Calculated properties

Se_Si at the a-Ti$_{0.50}$(Si,Ge)0.50/Si$_{0.5}$Ge$_{0.5}$ contact (sample 11, plane 1, site 1, neighbours: 2 Ge, 2 Si) by HSE06 + spin-orbit coupling -> segregation energy from the bulk -1.41 eV, shift of the electron barrier -0.299 eV
a-Ti$_{0.33}$Si$_{0.67}$/Si interface model 3 with P_Si in plane 4 (site 1, 4 Si in the first shell) by r²SCAN (VASP, relaxed) -> segregation energy from the bulk -0.417 eV, shift of the electron barrier -0.942 eV, volume added by the dopant -1.77 Å³
Ga for Ge in the film (site 11, with 7 Ti and 1 Si as neighbours) at a contact of amorphous Ti0.62(Si,Ge)0.38 on Si0.5Ge0.5, sample 1 by PET-MAD (a learned potential, unrelaxed) -> segregation energy from the bulk 0.328 eV
In for Si in plane 2 (site 2, with 1 Ti and 4 Si as neighbours) at a contact of amorphous Ti0.50Si0.50 on Si, sample 23 by r²SCAN (VASP, relaxed, spin orbit: False) -> segregation energy from the bulk -1.04 eV, shift of the electron barrier 0.0148 eV, volume added by the dopant 5.64 Å³
Sn-on-Si substitution with 8 Ti and 1 Si neighbours in the film of the a-Ti$_{0.62}$Si$_{0.38}$-on-Si contact (site 5, sample 2) by r²SCAN (VASP, relaxed, spin orbit: False) -> segregation energy from the bulk 0.669 eV, shift of the electron barrier -0.00397 eV, volume added by the dopant 5.06 Å³
wide sample 10 of the a-Ti$_{0.50}$(Si,Ge)0.50/Si$_{0.5}$Ge$_{0.5}$ contact stack with P in place of Si in the film (site 16, coordination shell of 3 Ti, 1 Ge and 4 Si) by PET-MAD (a learned potential, unrelaxed) -> segregation energy from the bulk -0.446 eV
As for Si in plane 3 (site 1, with 2 Ge and 2 Si as neighbours) at a contact of amorphous Ti0.50(Si,Ge)0.50 on Si0.5Ge0.5, sample 9 by r²SCAN (VASP, relaxed) -> segregation energy from the bulk -0.323 eV, shift of the electron barrier -0.363 eV, volume added by the dopant 9.69 Å³
B-on-Si substitution with 4 Ti and 3 Si neighbours in the film of the a-Ti$_{0.33}$Si$_{0.67}$-on-Si contact (site 12, sample 3) by PET-MAD (a learned potential, unrelaxed) -> segregation energy from the bulk -0.863 eV
a-Ti$_{0.50}$Si$_{0.50}$/Si interface model 1 with Ga_Si in plane 3 (site 1, 4 Si in the first shell) by r²SCAN (VASP, relaxed, k points: 4) -> segregation energy from the bulk -1.14 eV, shift of the electron barrier 0.220 eV, volume added by the dopant 0.643 Å³
Se_Si at the a-Ti$_{0.50}$Si$_{0.50}$/Si contact (sample 14, plane 1, site 3, neighbours: 4 Ti, 2 Si) by HSE06 + spin-orbit coupling -> segregation energy from the bulk -1.54 eV, shift of the electron barrier -0.0672 eV
S_Si at the a-Ti$_{0.50}$Si$_{0.50}$/Si contact (sample 26, plane 1, site 1, neighbours: 3 Ti, 3 Si) by PET-MAD (a learned potential, unrelaxed) -> segregation energy from the bulk -0.899 eV
a-Ti$_{0.50}$Si$_{0.50}$/Si interface model 11 with Sb_Si in plane 4 (site 1, 4 Si in the first shell) by r²SCAN (VASP, relaxed) -> segregation energy from the bulk 0.0885 eV, shift of the electron barrier -0.427 eV, volume added by the dopant 8.86 Å³
As-on-Si substitution with 7 Ti and 1 Si neighbours in the film of the a-Ti$_{0.50}$Si$_{0.50}$-on-Si contact (site 5, sample 4) by r²SCAN (VASP, relaxed) -> segregation energy from the bulk -0.981 eV, shift of the electron barrier -0.0403 eV, volume added by the dopant 0.0253 Å³
boron incorporated interstitially in an amorphous Ti$_{0.50}$(Si,Ge)0.50 film contacting Si$_{0.5}$Ge$_{0.5}$ (site 3 of sample 4, with 1 titanium, 2 germanium and 1 silicon neighbors) by r²SCAN (VASP, relaxed) -> segregation energy from the bulk -0.679 eV, shift of the electron barrier 0.181 eV, volume added by the dopant 10.1 Å³
Al_Si at the a-Ti$_{0.50}$(Si,Ge)0.50/Si$_{0.5}$Ge$_{0.5}$ contact (sample 3, plane 2, site 2, neighbours: 2 Ge, 2 Si) by PET-MAD (a learned potential, unrelaxed) -> segregation energy from the bulk -0.17 eV
substitutional antimony dopant at the a-Ti$_{0.50}$(Si,Ge)0.50-on-Si$_{0.5}$Ge$_{0.5}$ contact (wide sample 3, atomic layer 5, Si site 1, neighbouring atoms: 3 Ge and 1 Si) by r²SCAN (VASP, relaxed, k points: 3, spin orbit: False) -> segregation energy from the bulk -0.697 eV, shift of the electron barrier -0.389 eV, volume added by the dopant 8.32 Å³
amorphous Ti$_{0.62}$(Si,Ge)0.38 contact to Si$_{0.5}$Ge$_{0.5}$ with Ge replaced by S in the film (sample 3, site 8, neighbours: 9 Ti) by r²SCAN (VASP, relaxed, force limit: 0.01) -> segregation energy from the bulk -2.96 eV, shift of the electron barrier -0.0218 eV, volume added by the dopant -2.79 Å³